Computed values

formula	space group	system	functional	remark	result
germanium disulfide (GeS$_{2}$)	No. 122	+3% biaxial strain in the (001) plane, other dimensions held	HISS	-	lowest q = 0 optical phonon frequency ν$_{opt}$ (minus sign if imaginary) 96.26 cm⁻¹
Co1 Mn3	No. 221	-	LDA	doubtful	lowest q = 0 optical phonon frequency ν$_{opt}$ (minus sign if imaginary) 141.7 cm⁻¹
Ag1 Pd5 Si1	No. 123	-	PBEsol	-	lowest q = 0 optical phonon frequency ν$_{opt}$ (minus sign if imaginary) 83.31 cm⁻¹; phonon resistivity ρ$_{ph}$ perpendicular to c at T = 300 K 5.424 uOhm cm; phonon-limited resistivity along the c axis at 300 K 9.009 uOhm cm; electron-phonon coupling strength λ 0.193; electron MFP at 300 K 21.27 nm
Sr3PdAs4	Immm	+2.4% biaxial strain in the (001) plane, other dimensions held	r2SCAN	-	lowest q = 0 optical phonon frequency ν$_{opt}$ (minus sign if imaginary) 51.26 cm⁻¹
Mg6 S2 Se1 Te3	No. 1	-	r2SCAN	-	lowest q = 0 optical phonon frequency ν$_{opt}$ (minus sign if imaginary) 49.83 cm⁻¹
Pt2Si	I4/mmm	+5.4% shear strain between [110] and [001]	HISS	-	lowest q = 0 optical phonon frequency ν$_{opt}$ (minus sign if imaginary) 146.1 cm⁻¹
Ir3 Pt1 Sn8	No. 221	-	HSE06	-	lowest q = 0 optical phonon frequency ν$_{opt}$ (minus sign if imaginary) 83.99 cm⁻¹
Bi1 Ga1 Ge1	No. 166	-	r2SCAN	-	lowest q = 0 optical phonon frequency ν$_{opt}$ (minus sign if imaginary) 31.38 cm⁻¹
MgZn2Hg2Te5	Imm2	-	HSE06	-	lowest q = 0 optical phonon frequency ν$_{opt}$ (minus sign if imaginary) 24.60 cm⁻¹
Sr2ZrO3F2	P4/nmm	-	PBEsol	-	lowest q = 0 optical phonon frequency ν$_{opt}$ (minus sign if imaginary) -32.11 cm⁻¹; orientationally averaged electronic relative permittivity ε$_{r}$,∞ 3.334; direction-averaged n(0) 1.826; extraordinary minus ordinary refractive index -0.080
antiperovskite Ti$_{3}$InN	-	-2% biaxial strain in the (001) plane	r2SCAN	-	lowest q = 0 optical phonon frequency ν$_{opt}$ (minus sign if imaginary) 164.2 cm⁻¹
silicon tetrachloride (SiCl$_{4}$)	No. 121	-	r2SCAN+D3(BJ)	-	lowest q = 0 optical phonon frequency ν$_{opt}$ (minus sign if imaginary) 57.92 cm⁻¹
MgO	Fm-3m	+1.6% uniaxial strain along [110]	PBEsol	-	lowest q = 0 optical phonon frequency ν$_{opt}$ (minus sign if imaginary) 363.7 cm⁻¹
Ag1 Bi1 Li2 S4	No. 121	-	r2SCAN	-	lowest q = 0 optical phonon frequency ν$_{opt}$ (minus sign if imaginary) 52.00 cm⁻¹
FeScF6	R-3	-	HSE06	doubtful	lowest q = 0 optical phonon frequency ν$_{opt}$ (minus sign if imaginary) 14.84 cm⁻¹
Al1 Cd1 Sb1 Se1	No. 160	-1% biaxial strain in the (0001) plane	CAM-B3LYP	-	lowest q = 0 optical phonon frequency ν$_{opt}$ (minus sign if imaginary) 51.62 cm⁻¹